DFT results

At the r2SCAN meta-GGA level, the Heusler TiCo2Sn(110) surface (8.5 Å film) (remark: doubtful: it includes the strain energy of another functional's geometry) shows a surface energy of 2.01 J/m².

At the revPBE level, the rhombohedral silver(0001) surface in No. 166 (7.0 Å film) (remark: doubtful: it includes the strain energy of another functional's geometry) shows a surface energy of 0.62 J/m². Measurements on Ag (Fm-3m) find a mean surface energy of 1.1 J/m² (solid-vapour, at the melting point).

At the DFT (PBEsol) level, the orthorhombic Ga4AlPAs4(100) surface in No. 44 (6.0 Å film) shows a surface energy of 0.80 J/m².

According to r2SCAN+rVV10, the (100) surface of ThCoSi3 in I4mm (10.3 Å film) has a surface energy of 1.63 J/m².

According to r2SCAN meta-GGA, the monoclinic cadmium metavanadate(010) surface in No. 12 (3.6 Å film) has a surface energy of 0.51 J/m².

At the PET-OMat-S (machine-learned potential) level, the monoclinic Ru2Ni2Cu(001) surface in No. 12 (10.8 Å film) shows a surface energy of 3.03 J/m².

At the PET-OMat-S (machine-learned potential) level, the cubic lutetium dihydride(110) surface (3.5 Å film) shows a surface energy of 1.11 J/m².

According to DFT (PBE), the (11-20) surface of Al2PAs in R3m (9.9 Å film) (remark: doubtful: it includes the strain energy of another functional's geometry) has a surface energy of 0.79 J/m².

According to EAM (force field), the (001) surface of bcc Fe in Im-3m (9.8 Å film) has a surface energy of 1.79 J/m². Experimentally, Fe (Im-3m) has a mean surface energy of 1.95 J/m² (in ultra high vacuum or helium).

According to DFT (PBE), the monoclinic PtPdMg2(010) surface in No. 12 (6.0 Å film) has a surface energy of 1.03 J/m².

At the WC level, the (100) surface of BaFe2PAs in I4mm (5.8 Å film) (remark: doubtful: it includes the strain energy of another functional's geometry) shows a surface energy of 1.75 J/m².

According to r2SCAN meta-GGA, the monoclinic SnGeTe2(010) surface in No. 8 (8.6 Å film) (remark: doubtful: it includes the strain energy of another functional's geometry) has a surface energy of 0.20 J/m².